Calculated properties

| compound | symmetry | system | theory | remark | result |
|---|---|---|---|---|---|
| titanium disilicide | Cmcm, orthorhombic | freestanding 2.25 nm thick membrane with (010) surface orientation, made, 16 atomic planes, Si termination top and bottom, bulk-truncated d12(Si–Ti) = 1.99 Å, 300 K, I ∥ [001] | PBEsol on rescaled r2SCAN geometries | not checked against measurements | ballistic conductance per unit width for a Fermi level shift of -0.2 eV 14.5 G₀/nm; ballistic conductance per unit width for a Fermi level shift of -0.1 eV 13.6 G₀/nm; ballistic conductance per unit width for a Fermi level shift of +0.1 eV 13.2 G₀/nm; ballistic conductance per unit width for a Fermi level shift of +0.2 eV 12.9 G₀/nm |
| ZrSi2 | Cmcm | free-standing 1.19 nm thick (110) film, 20 atomic layers, both faces Si-terminated and cut 0.37 Å above the next Si layer, 300 K, current along [001] | RPBE on rescaled r2SCAN geometries | not checked against measurements | ballistic conductance per unit width for a Fermi level shift of -0.2 eV 4.77 G₀/nm; ballistic conductance per unit width for a Fermi level shift of -0.1 eV 3.81 G₀/nm; ballistic conductance per unit width for a Fermi level shift of +0.1 eV 4.37 G₀/nm; ballistic conductance per unit width for a Fermi level shift of +0.2 eV 4.41 G₀/nm |
| ruthenium aluminide | Pm-3m, cubic | freestanding 1.12 nm thick membrane with (111) surface orientation, made, 13 atomic planes, Al termination on each side, ordered F adsorption on the top surface at 6.5 atoms nm⁻², [10-1] transport at 300 K | PBEsol on rescaled r2SCAN geometries | not checked against measurements | ballistic-limit G/W 10.7 G₀/nm; ballistic conductance per unit area 0.740 ×10¹⁵ S/m²; ballistic conductance per area normalized to the bulk value 0.540; σ/σ_bulk in the constant relaxation time approximation with τ = τ_bulk 0.248; ballistic conductance relative to the clean film along the same crystal direction 1.02 |
| copper dialuminide | I4/mcm, tetragonal | freestanding 1.1 nm thick membrane with (100) surface orientation, made, 11-layer slab, Al-terminated on both sides, outermost Al–Al interlayer spacing 1.09 Å before relaxation, ordered N adlayer on the top surface at 3.5 atoms/nm², transport along [010] at 300 K | PBEsol on rescaled r2SCAN geometries | not checked against measurements; partly reconstructed from the ideal cut | ballistic conductance per unit width for a Fermi level shift of -0.2 eV 8.26 G₀/nm; ballistic conductance per unit width for a Fermi level shift of -0.1 eV 8.54 G₀/nm; ballistic conductance per unit width for a Fermi level shift of +0.1 eV 8.09 G₀/nm; ballistic conductance per unit width for a Fermi level shift of +0.2 eV 7.95 G₀/nm |
| niobium | Im-3m, cubic | freestanding 0.7 nm thick membrane with (110) surface orientation, made, 3 atomic layers thick, top surface covered by an ordered oxygen overlayer at 6.4 atoms nm⁻², T = 300 K, current ∥ [001] | PBEsol on rescaled r2SCAN geometries | not checked against measurements | ballistic conductance per unit width for a Fermi level shift of -0.2 eV 10.8 G₀/nm; ballistic conductance per unit width for a Fermi level shift of -0.1 eV 11.8 G₀/nm; ballistic conductance per unit width for a Fermi level shift of +0.1 eV 11.1 G₀/nm; ballistic conductance per unit width for a Fermi level shift of +0.2 eV 10.3 G₀/nm |
| Al3Ni2 | P-3m1, trigonal | freestanding 1.8 nm thick membrane with (10-10) surface orientation, made, 16-atomic-layer slab, Al termination on both surfaces, 300 K, current ∥ [1-210] | RPBE on rescaled r2SCAN geometries | not checked against measurements | ballistic-limit G/W 11.8 G₀/nm; ballistic conductance per unit area 0.499 ×10¹⁵ S/m²; ballistic conductance per area normalized to the bulk value 0.866; σ/σ_bulk in the constant relaxation time approximation with τ = τ_bulk 0.738 |
| niobium phosphide | I41md, tetragonal | freestanding 0.66 nm thick membrane with (112) surface orientation, made, asymmetric slab of 6 atomic layers, ordered O adlayer of 3.4 atoms/nm² on the Nb-terminated top surface, T = 300 K, transport along [1-10] | PBEsol on rescaled r2SCAN geometries | not checked against measurements | ballistic-limit G/W 2.01 G₀/nm; ballistic conductance per unit area 0.239 ×10¹⁵ S/m²; ballistic conductance per area normalized to the bulk value 3.32; σ/σ_bulk in the constant relaxation time approximation with τ = τ_bulk 1.17 |
| tantalum arsenide | I41md, tetragonal | freestanding 1.17 nm thick membrane with (001) surface orientation, made, 8-atomic-layer asymmetric slab, ordered O adsorption on the Ta-terminated top side at 8.4 × 10¹⁴ atoms/cm², 300 K, conduction along the low-conductance in-plane <100> axis | RPBE on rescaled r2SCAN geometries | not checked against measurements | ballistic conductance per unit width for a Fermi level shift of -0.2 eV 6.40 G₀/nm; ballistic conductance per unit width for a Fermi level shift of -0.1 eV 5.46 G₀/nm; ballistic conductance per unit width for a Fermi level shift of +0.1 eV 3.60 G₀/nm; ballistic conductance per unit width for a Fermi level shift of +0.2 eV 3.53 G₀/nm |
| iridium | Fm-3m, cubic | freestanding 3.95 nm thick membrane with (110) surface orientation, made, at 300 K, for charge transport in the [1-10] direction in a slab of 29 atomic planes | r2SCAN meta-GGA | not checked against measurements; a lower magnetic state may have been missed | ballistic conductance per unit width for a Fermi level shift of -0.2 eV 77.2 G₀/nm; ballistic conductance per unit width for a Fermi level shift of -0.1 eV 77.4 G₀/nm; ballistic conductance per unit width for a Fermi level shift of +0.1 eV 81.6 G₀/nm; ballistic conductance per unit width for a Fermi level shift of +0.2 eV 83.7 G₀/nm |
| Rh | Fm-3m | free-standing 1.21 nm thick (110) film, 9 atomic layers, with 9.8 N atoms/nm² adsorbed in an ordered layer on the top face, 300 K, current along [001] | r2SCAN meta-GGA | not checked against measurements; magnetic here, unlike the bulk, perhaps spuriously; functionals differ widely on its moments | ballistic conductance per unit width for a Fermi level shift of -0.2 eV 18.3 G₀/nm; ballistic conductance per unit width for a Fermi level shift of -0.1 eV 17.7 G₀/nm; ballistic conductance per unit width for a Fermi level shift of +0.1 eV 16.5 G₀/nm; ballistic conductance per unit width for a Fermi level shift of +0.2 eV 16.1 G₀/nm |
| cobalt | P63/mmc, hexagonal | freestanding 0.79 nm thick membrane with (0001) surface orientation, made, 4 atomic layers thick, top surface covered by an ordered fluorine overlayer at 9.6 atoms nm⁻², T = 300 K, current ∥ [11-20] | RPBE on rescaled PBEsol geometries | not checked against measurements; a lower magnetic state may have been missed | ballistic conductance per unit width for a Fermi level shift of -0.2 eV 9.36 G₀/nm; ballistic conductance per unit width for a Fermi level shift of -0.1 eV 8.90 G₀/nm; ballistic conductance per unit width for a Fermi level shift of +0.1 eV 9.42 G₀/nm; ballistic conductance per unit width for a Fermi level shift of +0.2 eV 9.79 G₀/nm |
| palladium monosilicide | Pnma, orthorhombic | freestanding 0.61 nm thick membrane with (001) surface orientation, made, 8 atomic planes, Si termination top and bottom, bulk-truncated d12(Si–Pd) = 0.73 Å, 300 K, I ∥ [010] | RPBE on rescaled r2SCAN geometries | not checked against measurements | ballistic conductance per unit width for a Fermi level shift of -0.2 eV 7.00 G₀/nm; ballistic conductance per unit width for a Fermi level shift of -0.1 eV 6.95 G₀/nm; ballistic conductance per unit width for a Fermi level shift of +0.1 eV 5.70 G₀/nm; ballistic conductance per unit width for a Fermi level shift of +0.2 eV 5.51 G₀/nm |
| titanium | P63/mmc, hexagonal | freestanding 1.78 nm thick membrane with (10-11) surface orientation, made, 16-atomic-layer slab, Ti termination on both sides, each cut 0.37 Å above the adjacent layer, 300 K, current ∥ [1-210] | PBEsol on rescaled r2SCAN geometries | not checked against measurements; functionals differ widely on its moments | ballistic-limit G/W 13.9 G₀/nm; ballistic conductance per unit area 0.612 ×10¹⁵ S/m²; ballistic conductance per area normalized to the bulk value 0.938; σ/σ_bulk in the constant relaxation time approximation with τ = τ_bulk 0.623; percentage of ballistic conductance carried by majority-spin electrons 53 % |
| nickel | Fm-3m, cubic | freestanding 1 nm thick membrane with (111) surface orientation, made, at 300 K, for charge transport in the [10-1] direction in a slab of 5 atomic planes | RPBE on rescaled PBEsol geometries | not checked against measurements | ballistic conductance per unit width for a Fermi level shift of -0.2 eV 19.6 G₀/nm; ballistic conductance per unit width for a Fermi level shift of -0.1 eV 20.5 G₀/nm; ballistic conductance per unit width for a Fermi level shift of +0.1 eV 21.7 G₀/nm; ballistic conductance per unit width for a Fermi level shift of +0.2 eV 19.8 G₀/nm |
| TaSi2 | P6222 | free-standing 0.37 nm thick (10-10) film, 5 atomic layers, both faces Si-terminated and cut 0.66 Å above the next Si layer, 300 K, current along [0001] | RPBE on rescaled r2SCAN geometries | not checked against measurements | ballistic conductance per unit width for a Fermi level shift of -0.2 eV 2.24 G₀/nm; ballistic conductance per unit width for a Fermi level shift of -0.1 eV 2.24 G₀/nm; ballistic conductance per unit width for a Fermi level shift of +0.1 eV 2.12 G₀/nm; ballistic conductance per unit width for a Fermi level shift of +0.2 eV 1.95 G₀/nm |
| hafnium nitride | Fm-3m, cubic | freestanding 0.64 nm thick membrane with (110) surface orientation, made, at 300 K, for charge transport in the [1-10] direction in a slab of 4 atomic planes | PBEsol + non-self-consistent spin-orbit coupling on rescaled r2SCAN geometries | not checked against measurements; functionals differ widely on its moments; very sensitive to the Fermi level; run without spin, though it may be magnetic | ballistic conductance per unit width for a Fermi level shift of -0.2 eV 4.56 G₀/nm; ballistic conductance per unit width for a Fermi level shift of -0.1 eV 4.27 G₀/nm; ballistic conductance per unit width for a Fermi level shift of +0.1 eV 9.35 G₀/nm; ballistic conductance per unit width for a Fermi level shift of +0.2 eV 10.8 G₀/nm |